Computed values

| compound | symmetry | functional | result |
|---|---|---|---|
| orthorhombic CdCoPu2O8 | Cmmm | r2SCAN+U | mean net atomic charge of Cd from Bader analysis 1.41 e; mean net atomic charge of Co from Bader analysis 1.50 e; mean net atomic charge of Pu from Bader analysis 2.70 e; mean net atomic charge of O from Bader analysis -1.04 e |
| monoclinic VCrSi4 | P2 | r²SCAN | mean net atomic charge of V from Bader analysis 0.86 e; mean net atomic charge of Cr from Bader analysis 0.48 e; mean net atomic charge of Si from Bader analysis -0.34 e |
| hexagonal Ti4InC2Se | P-6m2 | r²SCAN | mean net atomic charge of Ti from Bader analysis 1.55 e; mean net atomic charge of In from Bader analysis -0.82 e; mean net atomic charge of C from Bader analysis -2.10 e; mean net atomic charge of Se from Bader analysis -1.16 e |
| triclinic Fe3CrV2(PO4)6 | P1 | r2SCAN+U | mean net atomic charge of Fe from Bader analysis 2.04 e; mean net atomic charge of Cr from Bader analysis 2.00 e; mean net atomic charge of V from Bader analysis 2.07 e; mean net atomic charge of P from Bader analysis 3.90 e; mean net atomic charge of O from Bader analysis -1.49 e |